{"compound": "the reaction NH3* → NH2* + H* on Si/Ti-terminated C54-TiSi2(131) (axes a < b < c)", "method": "r2SCAN+rVV10//rev-vdW-DF2", "remark": "the same calculation in rev-vdW-DF2 missed its lab check", "forward activation barrier from the adsorbed reactant [eV]": 1.13, "Ea,app (from the gas-phase reactant) [eV]": -0.44}
{"compound": "H-elimination step cyclo[CH2CHCHCH2CHCHCHCH]* → cyclo[CH2CHCHCHCHCHCHCH]* + H* on an Rh(100) slab", "method": "RPBE//rev-vdW-DF2", "forward activation barrier from the adsorbed reactant [eV]": 0.61, "Ea,app (from the gas-phase reactant) [eV]": -0.95}
{"compound": "decomposition of SiFI2* into SiFI* and I* over the Mo/Si-terminated (110) facet of MoSi2 in its tetragonal phase", "method": "optB88-vdW//rev-vdW-DF2", "remark": "the same calculation in rev-vdW-DF2 missed its lab check; the top lies below the separated reactants or products", "forward activation barrier from the adsorbed reactant [eV]": 0.13}
{"compound": "SiH2I2* → SiH2I* + I* over Ni-terminated δ-phase Ni2Si(100) (setting b < a < c) carrying 22.9 Ni atoms nm⁻²", "system": "1.05 nm² cell", "method": "optB88-vdW//rev-vdW-DF2", "remark": "the same calculation in rev-vdW-DF2 missed its lab check on clean surfaces' barriers; it may split as it lands; the saddle is mainly another motion than the bond's breaking; further bonds break past the saddle", "forward activation barrier from the adsorbed reactant [eV]": 0.07}
{"compound": "SiH3CH3* → SiH2CH3* + H* on Si-terminated IrSi(011) (b < a < c) with 5.1 F nm⁻² preadsorbed", "system": "1.57 nm² cell", "method": "optB88-vdW//rev-vdW-DF2", "remark": "the same calculation in rev-vdW-DF2 missed its lab check on clean surfaces' barriers; it may split as it lands", "forward activation barrier from the adsorbed reactant [eV]": 0.15}
{"compound": "decomposition of Al(Me-amd)* to Al* and Me-amd* on cobalt (0001)", "system": "Me-amd: N,N'-dimethylacetamidinate", "method": "RPBE//rev-vdW-DF2", "forward activation barrier from the adsorbed reactant [eV]": 1.96}
{"compound": "the reaction Hf(cyclo[CCHCHCHCH])Cp(NH)* → Hf(cyclo[CCHCHCHCH])(NH)* + (Cp)* on Hf/N-terminated HfN(100)", "method": "optB88-vdW//rev-vdW-DF2", "remark": "the same calculation in rev-vdW-DF2 missed its lab check", "forward activation barrier from the adsorbed reactant [eV]": 0.87}
{"compound": "decomposition of adsorbed SiH(CH3)3 to adsorbed SiH(CH3)2 and CH3 over the ruthenium (0001) surface with 5.9 preadsorbed CH3 per square nanometer", "system": "1.02 nm² cell", "method": "r2SCAN+rVV10//rev-vdW-DF2", "remark": "the same calculation in rev-vdW-DF2 missed its lab check on clean surfaces' barriers; an adsorbed state may be short-lived; only an estimate, as no saddle converged", "forward activation barrier from the adsorbed reactant [eV]": 0.49}
{"compound": "the reaction CoCp(CO)2* → Co(CO)2* + (Cp)* on Si-terminated CoSi2(111) precovered with 2.0 (Cp) per nm²", "system": "1.49 nm² cell", "method": "optB88-vdW//rev-vdW-DF2", "remark": "the same calculation in rev-vdW-DF2 missed its lab check on clean surfaces' barriers; the layer rearranges into a higher form than its reference, and a lower one may exist; the search may have missed a lower arrangement of the layer; DFT didn't follow the whole path", "forward activation barrier from the adsorbed reactant [eV]": 1.06}
{"compound": "CH3NCH2(ads) → CH3NCH(ads) + H(ads) on RuAl(110) with mixed Al/Ru termination", "method": "RPBE//rev-vdW-DF2", "forward activation barrier from the adsorbed reactant [eV]": 0.02, "Ea,app (from the gas-phase reactant) [eV]": -0.83}
{"compound": "CH3OH* → CH2OH* + H* on Ir(111) precovered with 2.9 PF3/nm²", "system": "1.03 nm² cell", "method": "r2SCAN+rVV10//rev-vdW-DF2", "remark": "the same calculation in rev-vdW-DF2 missed its lab check on clean surfaces' barriers", "forward activation barrier from the adsorbed reactant [eV]": 0.78, "reverse activation barrier from the separately adsorbed products [eV]": 1.04, "ETS(covered) − ETS(clean), both relative to the gas phase [eV]": 0.00}
{"compound": "reaction Zr(N(CH3)2)* → Zr(CH3NCH2)* + H* on Al-terminated D023-ZrAl3(110)", "method": "RPBE//rev-vdW-DF2", "remark": "the barrier may be too low, as DFT didn't follow the whole path", "forward activation barrier from the adsorbed reactant [eV]": 1.19}